Q: What does GGA-PBEsol give for cubic Rb4AuCl3 (Pm-3m, no. 221)?
A: The elastic constant C44 is 4.42 GPa, the Poisson's ratio (Hill) is 0.284, the polycrystalline longitudinal sound velocity is 2.596 km s⁻¹, the v_t (polycrystal) is 1.425 km s⁻¹ and the Debye temperature from elastic constants is 142.7 K.

Q: What does PET-MAD-S 1.6 (machine-learned potential) give for rhombohedral Hg2Zn3Se2Te3 (R3m, no. 160)?
A: The elastic constant C44 is 17.80 GPa, the Poisson's ratio (Hill) is 0.313, the polycrystalline longitudinal sound velocity is 3.342 km s⁻¹, the v_t (polycrystal) is 1.744 km s⁻¹ and the Debye temperature from elastic constants is 189.4 K.

Q: What does PET-OMAD-S (machine-learned potential) give for rhombohedral CdIn4P4Se (R3m, no. 160)?
A: The elastic constant C44 is 23.61 GPa, the Poisson's ratio (Hill) is 0.304, the polycrystalline longitudinal sound velocity is 4.446 km s⁻¹, the v_t (polycrystal) is 2.358 km s⁻¹ and the Debye temperature from elastic constants is 265.2 K.

Q: What does PET-OMat-S (machine-learned potential) give for In3Ga4P6As (R3m)?
A: The elastic constant C44 is 32.94 GPa, the Poisson's ratio (Hill) is 0.260, the empirically estimated Vickers hardness is 5.576 GPa, the polycrystalline longitudinal sound velocity is 5.066 km s⁻¹, the v_t (polycrystal) is 2.886 km s⁻¹ and the Debye temperature from elastic constants is 332.7 K.

Q: What does PET-OMat-S (machine-learned potential) give for tetragonal CuNiP (P4/nmm, no. 129)?
A: The elastic constant C44 is 1.58 GPa and the Poisson's ratio (Hill) is 0.454.

Task: estimate the GGA-PBEsol result for tetragonal Cs2MnCl5Br (I4mm, no. 107).
Answer: elastic constant C44 7.30 GPa, largest single-site spin moment (m_max) 2.804 μ_B, Poisson's ratio (Hill) 0.266, polycrystalline longitudinal sound velocity 2.354 km s⁻¹, v_t (polycrystal) 1.329 km s⁻¹ and Debye temperature from elastic constants 142.5 K

Q: What does EAM (force field) give for trigonal Fe7Al2 (P-3m1, no. 164)?
A: The elastic constant C44 is 65.79 GPa, the Poisson's ratio (Hill) is 0.290, the polycrystalline longitudinal sound velocity is 6.162 km s⁻¹, the v_t (polycrystal) is 3.353 km s⁻¹ and the Debye temperature from elastic constants is 480.7 K.

Task: estimate the PET-OMat-S (machine-learned potential) result for tetragonal Hf2MnFeRu4 (I4/mmm, no. 139).
Answer: elastic constant C44 109.1 GPa, Poisson's ratio (Hill) 0.297, polycrystalline longitudinal sound velocity 5.277 km s⁻¹, v_t (polycrystal) 2.836 km s⁻¹ and Debye temperature from elastic constants 380.2 K

Task: estimate the PET-OMat-S (machine-learned potential) result for trigonal NaInTe2 (P-3m1, no. 164).
Answer: elastic constant C44 9.15 GPa, Poisson's ratio (Hill) 0.332, polycrystalline longitudinal sound velocity 2.810 km s⁻¹, v_t (polycrystal) 1.411 km s⁻¹ and Debye temperature from elastic constants 149.6 K

Q: What does PET-OMAD-S (machine-learned potential) give for rhombohedral MgLu2TiO6 (R-3, no. 148)?
A: The elastic constant C44 is 60.89 GPa, the Poisson's ratio (Hill) is 0.284, the polycrystalline longitudinal sound velocity is 5.405 km s⁻¹, the v_t (polycrystal) is 2.969 km s⁻¹ and the Debye temperature from elastic constants is 434.1 K.

Task: estimate the PET-OMAD-S (machine-learned potential) result for CdHg2ZnTe4 (R3m).
Answer: elastic constant C44 11.69 GPa, Poisson's ratio (Hill) 0.354, polycrystalline longitudinal sound velocity 2.956 km s⁻¹, v_t (polycrystal) 1.405 km s⁻¹ and Debye temperature from elastic constants 146.9 K

Task: estimate the GGA-PBEsol result for tetragonal In3PSb2 (I-4m2, no. 119).
Answer: elastic constant C44 29.56 GPa, Poisson's ratio (Hill) 0.297, empirically estimated Vickers hardness 3.477 GPa, polycrystalline longitudinal sound velocity 3.816 km s⁻¹, v_t (polycrystal) 2.052 km s⁻¹ and Debye temperature from elastic constants 216.4 K

Q: What does PET-OMAD-S (machine-learned potential) give for tetragonal TaWGeSi3 (P4mm, no. 99)?
A: The elastic constant C44 is 153.3 GPa, the Poisson's ratio (Hill) is 0.206, the polycrystalline longitudinal sound velocity is 6.050 km s⁻¹, the v_t (polycrystal) is 3.679 km s⁻¹ and the Debye temperature from elastic constants is 499.1 K.

Task: estimate the MACE-MPA-0 (machine-learned potential) result for tetragonal RhNiHg2 (P4/mmm, no. 123) (remark: doubtful: it relaxed to a cell whose proportions differ from the given one's by over 8%).
Answer: elastic constant C44 74.16 GPa, Poisson's ratio (Hill) 0.390, polycrystalline longitudinal sound velocity 3.425 km s⁻¹, v_t (polycrystal) 1.453 km s⁻¹ and Debye temperature from elastic constants 191.2 K

Experimentally, TiO2 (phase not stated) has a transverse speed of sound of 5.15 km/s (isotropic average). Experimentally, TiO2 (rutile, P42/mnm) has a Poisson's ratio of 0.281 (single crystal, 298 K, Hill average from single-crystal constants, Brillouin scattering), a longitudinal speed of sound of 9.27 km/s (polycrystal) and a Debye temperature of 752 K (350 to 700 K, calorimetric, average from high-temperature heat capacity, heat capacity Debye fit).
Q: What does PET-OMAD-S (machine-learned potential) give for anatase (titania)?
A: The elastic constant C44 is 38.84 GPa, the Poisson's ratio (Hill) is 0.370, the polycrystalline longitudinal sound velocity is 8.199 km s⁻¹, the v_t (polycrystal) is 3.726 km s⁻¹ and the Debye temperature from elastic constants is 557.4 K.

Task: estimate the PET-OMat-S (machine-learned potential) result for Hf3NbCN3 (P3m1).
Answer: elastic constant C44 103.2 GPa, Poisson's ratio (Hill) 0.261, polycrystalline longitudinal sound velocity 5.962 km s⁻¹, v_t (polycrystal) 3.393 km s⁻¹ and Debye temperature from elastic constants 494.6 K

Task: estimate the SevenNet-0 (machine-learned potential) result for tetragonal AgInSnO4 (I-4, no. 82).
Answer: elastic constant C44 15.30 GPa and Poisson's ratio (Hill) 0.406

Q: What does MACE-MPA-0 (machine-learned potential) give for BaAuSn (P63/mmc)?
A: The elastic constant C44 is 19.65 GPa, the Poisson's ratio (Hill) is 0.287, the polycrystalline longitudinal sound velocity is 2.684 km s⁻¹, the v_t (polycrystal) is 1.468 km s⁻¹ and the Debye temperature from elastic constants is 152.2 K.

Q: What does MACE-MPA-0 (machine-learned potential) give for trigonal In3Al3P2Sb4 (P3m1, no. 156)?
A: The elastic constant C44 is 21.21 GPa, the Poisson's ratio (Hill) is 0.309, the empirically estimated Vickers hardness is 3.526 GPa, the polycrystalline longitudinal sound velocity is 4.311 km s⁻¹, the v_t (polycrystal) is 2.267 km s⁻¹ and the Debye temperature from elastic constants is 243.8 K.

Q: What does SevenNet-l3i5 (machine-learned potential) give for tetragonal Au4Cu3 (I4/mmm, no. 139)?
A: The elastic constant C44 is 34.61 GPa, the Poisson's ratio (Hill) is 0.449, the polycrystalline longitudinal sound velocity is 3.148 km s⁻¹, the v_t (polycrystal) is 0.958 km s⁻¹ and the Debye temperature from elastic constants is 130.4 K.

Q: What does PET-OMat-S (machine-learned potential) give for tetragonal TiNiSi2 (P4/nmm, no. 129)?
A: The elastic constant C44 is 115.6 GPa, the Poisson's ratio (Hill) is 0.221, the polycrystalline longitudinal sound velocity is 7.182 km s⁻¹, the v_t (polycrystal) is 4.301 km s⁻¹ and the Debye temperature from elastic constants is 597.1 K.

Q: What does GGA-PBEsol give for cubic Fr2TlInCl6 (Fm-3m, no. 225)?
A: The elastic constant C44 is 3.95 GPa, the Poisson's ratio (Hill) is 0.341, the polycrystalline longitudinal sound velocity is 2.559 km s⁻¹, the v_t (polycrystal) is 1.256 km s⁻¹ and the Debye temperature from elastic constants is 130.6 K.

Q: What does PET-MAD-S 1.6 (machine-learned potential) give for trigonal SrMg2S3 (P-3m1, no. 164)?
A: The elastic constant C44 is 47.16 GPa, the Poisson's ratio (Hill) is 0.244, the polycrystalline longitudinal sound velocity is 6.308 km s⁻¹, the v_t (polycrystal) is 3.670 km s⁻¹ and the Debye temperature from elastic constants is 441.7 K.

Task: estimate the PET-MAD-S 1.6 (machine-learned potential) result for rhombohedral KBa2TlI6 (R3, no. 146).
Answer: elastic constant C44 3.85 GPa, Poisson's ratio (Hill) 0.403, polycrystalline longitudinal sound velocity 1.963 km s⁻¹, v_t (polycrystal) 0.792 km s⁻¹ and Debye temperature from elastic constants 71.41 K